DFT results

hydroxylated α-cristobalite SiO₂(101) (single silanols, 4.9 OH/nm²), C atom (in a molecule with no bond to the surface; bonded to 4 C) of intact adsorbed tBuCOOH, coverage 0.61 per nm²; PBEsol ΔSCF on r²SCAN+rVV10 geometries (remark: its lab check passed, but had no case like this); core-level C 1s binding energy (from the vacuum level of the adsorbate-free surface, calibrated to one measured line) 291.30 eV